Simulation summary

Crystal, Space group, Theory, Calculated E_gap [eV]
YZrO3, C2, HSE06, 1.2
Ti3Te2Se2, C2/m, HSE06, 0.0